{"compound": "La3P2S", "space_group": "P-3m1", "system": "(11-20) surface, 10.5 Å film", "method": "WC", "electronic DOS in a window of about ±0.2 eV centered on the Fermi energy [states/eV per atom]": 0.247}